Calculated properties

r2SCAN gives Lu$_2$BeO$_4$ in P2$_1$ a magnetic moment per atom of 0.00 μ_B/atom. r2SCAN gives TlScF4 in I4/mcm a magnetic moment per atom of 0.00 μ_B/atom. r2SCAN+rVV10 predicts that K$_3$SbO$_3$ in R3m has a magnetic moment per atom of 0.00 μ_B/atom. r2SCAN gives Na2LiAuS2 in Ibam a magnetic moment per atom of 0.00 μ_B/atom. r2SCAN+U+rVV10 predicts that CsCoCl$_3$ (cesium trichlorocobaltate(II)) in P6$_3$/mmc has a magnetic moment per atom of 0.00 μ_B/atom. r2SCAN gives Hf$_{12}$Zr$_3$N$_2$ in P$\bar{1}$ a magnetic moment per atom of 0.00 μ_B/atom. PBE predicts that Cs$_4$CdNi$_3$F$_{12}$ in R$\bar{3}$m has a magnetic moment per atom of 0.00 μ_B/atom. r2SCANh predicts that hexagonal diamond (carbon) has a magnetic moment per atom of 0.00 μ_B/atom. r2SCAN+rVV10 predicts that Sr$_3$Pd$_4$Pt$_2$Zn$_6$ in I4/mmm has a magnetic moment per atom of 0.00 μ_B/atom. PBE gives Rb2AlCrO4 in C2 a magnetic moment per atom of 0.38 μ_B/atom. r2SCAN+rVV10 gives BiTe2Br4 in P-1 a magnetic moment per atom of 0.00 μ_B/atom. r2SCAN gives Na$_7$Mn$_2$Cl$_8$F$_3$ in R$\bar{3}$m a magnetic moment per atom of 0.00 μ_B/atom. r2SCAN gives BiScO$_3$ (bismuth scandium oxide) in R$\bar{3}$ a magnetic moment per atom of 0.00 μ_B/atom. r2SCAN predicts that La$_2$Co$_3$Ga in R$\bar{3}$m has a magnetic moment per atom of 0.65 μ_B/atom. r2SCAN gives YOs$_2$Si$_2$ in I4/mmm a magnetic moment per atom of 0.00 μ_B/atom. r2SCAN predicts that Ag$_7$Cr$_2$F$_9$ in P$\bar{3}$ has a magnetic moment per atom of 0.00 μ_B/atom. r2SCAN+rVV10 gives Cs$_3$Sn$_2$I$_9$ in P3m1 a magnetic moment per atom of 0.00 μ_B/atom. r2SCAN gives Mg$_7$Pd in C2/m a magnetic moment per atom of 0.00 μ_B/atom. r2SCAN predicts that ScFe$_2$Ge$_2$ in Pbcm has a magnetic moment per atom of 0.00 μ_B/atom. r2SCAN gives Na$_3$Os$_4$O$_{12}$ in R$\bar{3}$m a magnetic moment per atom of 0.00 μ_B/atom. r2SCAN+U predicts that NaFe$_2$F$_7$ in C2/c has a magnetic moment per atom of 0.00 μ_B/atom. r2SCAN predicts that Zr2Cu6Be11 in R-3m has a magnetic moment per atom of 0.00 μ_B/atom. r2SCAN predicts that CaSi2CN2 in Cm has a magnetic moment per atom of 0.00 μ_B/atom. r2SCAN gives Mn3Ge2 in C2/m a magnetic moment per atom of 0.00 μ_B/atom. r2SCAN predicts that SrSO$_4$ (strontium sulphate) in P2$_1$/c has a magnetic moment per atom of 0.00 μ_B/atom. r2SCAN gives LaAu$_2$Bi in P6$_3$/mmc a magnetic moment per atom of 0.00 μ_B/atom. r2SCAN predicts that EuRu$_2$P$_2$ in I4/mmm has a magnetic moment per atom of 1.37 μ_B/atom. PBE predicts that Ca$_2$PrPbN in P4/mmm (remark: 4f moments left out) has a magnetic moment per atom of 0.00 μ_B/atom. r2SCAN+rVV10 predicts that SrRuP in P2$_1$3 has a magnetic moment per atom of 0.00 μ_B/atom. r2SCAN gives ScRhSi$_2$ in Cmcm a magnetic moment per atom of 0.00 μ_B/atom. r2SCAN gives BiCuW2O8 in P-1 a magnetic moment per atom of 0.00 μ_B/atom. r2SCAN+U+rVV10 predicts that CrCl$_2$·2H$_2$O in C2/m has a magnetic moment per atom of 0.00 μ_B/atom.